When Mo(CO)6 adsorbed on a full inhibitor layer of HCOOH (bound by HCOOH + OH* → CHO2* + H2O; 4.5 per nm²) on a-Al$_{2}$O$_{3}$ slab with 7.2 surface OH per nm² (slab cell with a surface area of 1.11 nm²) is calculated with transition-state theory on ωB97M-V//r2SCAN+rVV10 (remark: not checked against measurements; one patch of a glass that a learned potential made; the slab has a lower form; with estimated vibrations), the Arrhenius E$_{des}$ for intact molecular desorption at 250 °C is 0.53 eV, the log10 k$_{des}$ (k$_{des}$ in s⁻¹) for desorption of the intact molecule at 150 °C is 10.0, the log10 k$_{des}$ (k$_{des}$ in s⁻¹) for desorption of the intact molecule at 250 °C is 11.3 and the log10 k$_{des}$ (k$_{des}$ in s⁻¹) for desorption of the intact molecule at 350 °C is 12.1.

When octylphosphonic acid adsorbed on amorphous SiO2 with 4.1 OH per nm² (2.90 nm² cell) is calculated with transition-state theory on ωB97M-V//r2SCAN+rVV10 (remark: not checked against measurements; one patch of a glass that a learned potential made; the slab has a lower form), the Arrhenius E$_{des}$ for intact molecular desorption at 250 °C is 1.70 eV, the log10 k$_{des}$ (k$_{des}$ in s⁻¹) for desorption of the intact molecule at 150 °C is 1.0, the log10 k$_{des}$ (k$_{des}$ in s⁻¹) for desorption of the intact molecule at 250 °C is 4.9, the log10 k$_{des}$ (k$_{des}$ in s⁻¹) for desorption of the intact molecule at 350 °C is 7.5 and the log10 k$_{des}$ (k$_{des}$ in s⁻¹) for desorption of the intact molecule at 450 °C is 9.4.

We ran transition-state theory on r2SCAN+rVV10 on pentanenitrile adsorbed on bare W(110) surface (slab cell with a surface area of 1.13 nm²) and found that its Arrhenius E$_{des}$ for intact molecular desorption at 250 °C is 4.12 eV, its log10 of the attempt frequency for molecular desorption in s⁻¹ at 250 °C is 19.0, its log10 k$_{des}$ (k$_{des}$ in s⁻¹) for desorption of the intact molecule at 150 °C is -30.2, its log10 k$_{des}$ (k$_{des}$ in s⁻¹) for desorption of the intact molecule at 250 °C is -20.7, its log10 k$_{des}$ (k$_{des}$ in s⁻¹) for desorption of the intact molecule at 350 °C is -14.4 and its log10 k$_{des}$ (k$_{des}$ in s⁻¹) for desorption of the intact molecule at 450 °C is -9.8.

We ran transition-state theory on r2SCAN+rVV10 on RuO4 adsorbed on a full inhibitor layer of benzotriazole (bound by benzotriazole → C6H5N3*; 1.9 per nm²) on bare Ru(0001) surface (slab cell with a surface area of 1.57 nm²) (remark: not checked against measurements; with estimated vibrations) and found that its Arrhenius E$_{des}$ for intact molecular desorption at 250 °C is 3.81 eV, its log10 of the attempt frequency for molecular desorption in s⁻¹ at 250 °C is 17.7, its log10 k$_{des}$ (k$_{des}$ in s⁻¹) for desorption of the intact molecule at 150 °C is -27.6, its log10 k$_{des}$ (k$_{des}$ in s⁻¹) for desorption of the intact molecule at 250 °C is -18.9 and its log10 k$_{des}$ (k$_{des}$ in s⁻¹) for desorption of the intact molecule at 350 °C is -13.1.

When tricarbonyl(trimethylenemethane)ruthenium adsorbed on amorphous MoO3 with 4.1 OH per nm² (a model of molybdenum's native oxide) (1.46 nm² cell) is calculated with transition-state theory on optB88-vdW//r2SCAN+rVV10 (remark: not checked against measurements; one patch of a glass that a learned potential made), the Arrhenius E$_{des}$ for intact molecular desorption at 250 °C is 0.80 eV, the log10 k$_{des}$ (k$_{des}$ in s⁻¹) for desorption of the intact molecule at 150 °C is 7.7, the log10 k$_{des}$ (k$_{des}$ in s⁻¹) for desorption of the intact molecule at 250 °C is 9.6, the log10 k$_{des}$ (k$_{des}$ in s⁻¹) for desorption of the intact molecule at 350 °C is 10.8 and the log10 k$_{des}$ (k$_{des}$ in s⁻¹) for desorption of the intact molecule at 450 °C is 11.6.

When bis(ethylbenzene)molybdenum adsorbed on a full inhibitor layer of aniline (bound by aniline → C6H6N* + ½ H2; 4.5 per nm²), less one molecule per cell, on bare (100) face of TiN (slab cell with a surface area of 1.78 nm²) is calculated with transition-state theory on rev-vdW-DF2//r2SCAN+rVV10 (remark: not checked against measurements; a structure isn't fully relaxed; with estimated vibrations), the Arrhenius E$_{des}$ for intact molecular desorption at 250 °C is 0.64 eV, the log10 k$_{des}$ (k$_{des}$ in s⁻¹) for desorption of the intact molecule at 150 °C is 10.8 and the log10 k$_{des}$ (k$_{des}$ in s⁻¹) for desorption of the intact molecule at 250 °C is 12.3.

We ran transition-state theory on rev-vdW-DF2//r2SCAN+rVV10 on bis(2,4-dimethylpentadienyl)ruthenium adsorbed on a-HfO$_{2}$ slab with 6.7 surface OH per nm² (slab cell with a surface area of 1.19 nm²) (remark: not checked against measurements; one patch of a glass that a learned potential made) and found that its Arrhenius E$_{des}$ for intact molecular desorption at 250 °C is 1.08 eV, its log10 k$_{des}$ (k$_{des}$ in s⁻¹) for desorption of the intact molecule at 150 °C is 5.0, its log10 k$_{des}$ (k$_{des}$ in s⁻¹) for desorption of the intact molecule at 250 °C is 7.5, its log10 k$_{des}$ (k$_{des}$ in s⁻¹) for desorption of the intact molecule at 350 °C is 9.1 and its log10 k$_{des}$ (k$_{des}$ in s⁻¹) for desorption of the intact molecule at 450 °C is 10.3.

We ran transition-state theory on rev-vdW-DF2//r2SCAN+rVV10 on MoCl5 adsorbed on a full inhibitor layer of acetylacetone (enol) (bound by Hacac → C5H7O2* + ½ H2; 3.3 per nm²), less one molecule per cell, on bare Mo(110) (1.54 nm² cell) (remark: not checked against measurements; with estimated vibrations) and found that its Arrhenius E$_{des}$ for intact molecular desorption at 400 °C is 2.78 eV, its log10 k$_{des}$ (k$_{des}$ in s⁻¹) for desorption of the intact molecule at 250 °C is -8.8, its log10 k$_{des}$ (k$_{des}$ in s⁻¹) for desorption of the intact molecule at 400 °C is -2.8 and its log10 k$_{des}$ (k$_{des}$ in s⁻¹) for desorption of the intact molecule at 550 °C is 1.0.